Simulation summary

- the reaction Al(CH3)2ClI* → Al(CH3)2Cl* + I* on Al-terminated D023-ZrAl3(110): harmonic transition-state theory on RPBE//rev-vdW-DF2 (remark: the saddle is mainly another motion than the bond's breaking) log₁₀ of the forward rate constant k_f (s⁻¹) at 200 °C 6.9, log₁₀ of the forward rate constant k_f (s⁻¹) at 300 °C 7.9, log₁₀ of the forward rate constant k_f (s⁻¹) at 400 °C 8.7, log₁₀(k_−1/s⁻¹), reverse step, per site with θ = 1 for each reacting adsorbate, T = 300 °C 5.3
- silicon-rich hydrogenated amorphous silicon nitride (SiN:H) with 13% H (modelled as Si52N56H16), one NH3 molecule: transition-state theory on r²SCAN on r²SCAN+rVV10 geometries (remark: not checked against measurements; the glass is a bond-switching model; for the intact gas, which may also react with the glass; uncertain by an order of magnitude or more; a real film may be far more permeable; in some cells the gas only turns or shifts at the saddle, or a lower path may be missing, or the gas reacts beyond the saddle, or one of the path's saddles is unconfirmed, so the barrier may be too low) dilute-gas permeability at 200 °C (log10 of the value in mol/(m s Pa), median of 5 cells) -54.4, dilute-gas permeability at 400 °C (log10 of the value in mol/(m s Pa), median of 5 cells) -43.1
- [Cd(C2H8N2)(OH)(H2O)2]+ in aqueous media, distorted trigonal bipyramidal, singlet, ligand bound by 2 amine N; ligand, in any protonation state: ethylenediamine: ωB97M-V/SMD//B3LYP-D4 with no outer waters Cd IAO atomic charge 1.52 e, intrinsic atomic orbital charge on the ethylenediamine ligand 0.22 e, IAO partial charge of the OH ligand -0.82 e, average IAO charge per water ligand 0.04 e, max q_IAO(H) 0.428 e
- Ge diffusion in bulk Ir: r²SCAN (remark: this method missed its lab check) ΔE_sub of Ge relative to the most stable Ge state there 0.00 eV, energy difference between the substitutional Ge–vacancy pair on Ir sites and the most stable state of Ge there 1.32 eV
- 4H-carborundum (P63mc, hexagonal), complex of boron incorporated on the carbon sublattice and scandium incorporated on the silicon sublattice (B_C–Sc_Si), 4H polytype, charge -1, spin 1/2, on the hexagonal site of C and the quasi-cubic site of Si, about Cs symmetry, nucleus: C with 4 Si at 1.87 to 1.89 Å, 2.97 Å from the atom with the most spin, mean of 2 alike: r²SCAN on HSE06 geometries (remark: in a test radical the isotropic part was over 25% off the all-electron value) carbon-13 contact hyperfine coupling 8.36 MHz, anisotropic ¹³C HFC A_aniso (A∥ = A_iso + 2A_aniso) 1.91 MHz
- dimerized Ge(100) slab (2×1 reconstruction, one terminal H per dimer atom), band of the antisymmetric Si-C stretch of CH3 bonded to Si (mixed with the rock of CH3 bonded to Si; 2 modes per cell) at the reacting site after the step Ge-H* + SiMe3(NMe2) → Ge-SiMe3* + HNMe2, slab model with a cell area of 1.3 nm²: GGA-PBEsol (remark: the product may have lower forms) intensity-weighted band centre (harmonic) 671 cm-1
- tantalum heminitride (P-31m, trigonal), P_i diffusion, ground state P_N with the N atom pushed out, fast direction lying in (001), p(P2) = 1 bar, infinite dilution, compound formation suppressed: r²SCAN + harmonic transition-state theory (remark: not checked against measurements; the lowest interstitial has a host atom off its site, which may take a high barrier to reach; in the undisturbed crystal it would dissolve less, bind to vacancies more strongly and perhaps move faster; one saddle of the network is mostly a move of host atoms, with an assumed prefactor; reaching this path from the most stable site may cost more) log10 P (permeability in atoms/m/s, T = 100 °C) -37.2, log10 P (permeability in atoms/m/s, T = 400 °C) -13.0, log10 P (permeability in atoms/m/s, T = 800 °C) -1.7
- O dangling bond (backed by one Si) near the interface of amorphous SiO2 on monolayer MoS2, 2.4 Å deep in a-SiO2, measured from interface 2: r²SCAN+rVV10 (remark: one site in one model; shallow levels aren't counted) stable charge state with the Fermi level at the VBM of monolayer MoS2 0.00 e, net charge of the most stable defect state when the Fermi level is aligned with the CBM of the MoS2 monolayer -1 e
- amorphous SiO2 with 4.1 OH per nm², etch step (*O)3SiF + HF(g) → (*O)2SiF2 + *OH (HF breaking the Si-O back bond), at a site where one Si atom starts bonded to F at 1.58, O at 1.60, O at 1.61, O at 1.63 Å, 1.45 nm² cell: r²SCAN+rVV10 (remark: not checked against measurements; one patch of a glass that a learned potential made; one site of one small amorphous model; the reference surface relaxed to a lower form; the surface is metastable, as it has a lower form) adsorption energy of the reactant in the initial state, negative when bound -0.65 eV
- fcc Al Σ9 (221)[1-10] symmetric tilt GB, stretched perpendicular to the GB plane at 0 K, in-plane lattice parameters fixed, bicrystal of 80 sites, 5.6 Å minimum width, GBs 14 Å apart, energy cutoff of 450 eV, strain measured from the undoped bicrystal length, tension taken as positive: RPBE normal stress σ at a strain of 18% 7.7 GPa, normal stress σ at a strain of 18.75% 7.9 GPa, normal stress σ at a strain of 19.5% 6.6 GPa
- H2_ads → 2 H_ads on Mo(110) (preadsorbed acac, 2.3 nm⁻²), 1.75 nm² cell, acac: acetylacetonate: harmonic transition-state theory on r²SCAN+rVV10//rev-vdW-DF2 (remark: the same calculation in rev-vdW-DF2 missed its lab check on clean surfaces' barriers; the layer has a lower arrangement that the search missed) log₁₀ of the forward rate constant k_f (s⁻¹) at 200 °C 12.4, log₁₀ of the forward rate constant k_f (s⁻¹) at 300 °C 12.6, log₁₀ of the forward rate constant k_f (s⁻¹) at 400 °C 12.7, log₁₀(k_−1/s⁻¹), reverse step, per site with θ = 1 for each reacting adsorbate, T = 300 °C 3.0, base-10 logarithm of the reaction probability per incident gas molecule at 300 °C, if not blocked by the layer 0.0
- interstitial O near the interface of amorphous Al2O3 on amorphous InGaZn4O7, 6.7 Å into the amorphous InGaZn4O7 from interface 1, bonded to 2 O at charge +2, bonded to 1 Ga + 1 In + 2 Zn at charge -2: TASK (remark: one site in one model; the glass itself may hold the carrier; the same calculation in HSE06 missed its lab check) 0/-2 CTL referenced to the VBM of amorphous InGaZn4O7 0.47 eV